amorphous oxide with a metal composition of In:Ga:Zn = 2:1:3, O atom (bonded to 4 Zn; 3.65 Å from the defect) at an O vacancy (charge +2; the missing O was bonded to 2 Ga and 2 Zn; nearest metals Ga at 2.1 Å, Zn at 2.2 Å, Zn at 2.4 Å, Ga at 2.4 Å and Zn at 3.2 Å)
functional: r2SCAN meta-GGA
remark: not checked against measurements; a learned potential made the glass; without the cell's charged background, about 0.2 eV higher per unit of positive charge; with the core hole its sign may differ
initial-state ΔBE(O 1s) vs. the O mean in the defect-free film: -0.35 eV
O 1s BE shift (initial state only, same atom, defective minus pristine): -0.10 eV

amorphous oxide of Ga and Zn in the atomic ratio 2:1, O atom (bonded to 3 Ga; 3.04 Å from the defect) at an O vacancy (charge +2; the missing O was bonded to 3 Ga; nearest metals Ga at 2.0 Å, Ga at 2.5 Å, Ga at 3.1 Å, Ga at 3.5 Å and Ga at 3.5 Å)
functional: r2SCAN meta-GGA
remark: not checked against measurements; a learned potential made the glass; without the cell's charged background, about 0.2 eV higher per unit of positive charge; with the core hole its sign may differ
initial-state ΔBE(O 1s) vs. the O mean in the defect-free film: 0.77 eV
O 1s BE shift (initial state only, same atom, defective minus pristine): 0.13 eV